r2SCAN on HSE06 geometries gives Au on Si's site next to interstitial Fe in diamond cubic Si (Fd-3m) (charge -1, spin 2, about Cs symmetry, nucleus: Fe with 9 Si at 2.41 to 2.88 Å and 1 Au at 2.53 Å, part of the defect and with the most spin) (remark: transition-metal guests' couplings missed their lab check; the ground state is unsure; the orbital term is left out, and may be large) an isotropic ⁵⁷Fe hyperfine coupling a of 1.16 MHz and an axial ⁵⁷Fe hyperfine coupling b (A∥ = a + 2b) of 1.04 MHz.
DD-PBE0 on HSE06 geometries predicts that a Fe interstitial defect in ZB GaAs (charge +2, spin 2, about C3v symmetry, nucleus: Fe with 4 As at 2.48 to 2.61 Å and 6 Ga at 2.86 to 3.00 Å, part of the defect and with the most spin) (remark: transition-metal guests' couplings missed their lab check; the orbital term is left out, and may be large) has an isotropic ⁵⁷Fe hyperfine coupling a of -10.3 MHz and an axial ⁵⁷Fe hyperfine coupling b (A∥ = a + 2b) of -3.29 MHz.